Computed values

[r2SCAN, of the electrons alone, at long wavelengths] LuAgTe₂ (No. 141): birefringence δ = 0.203, index of refraction = 3.277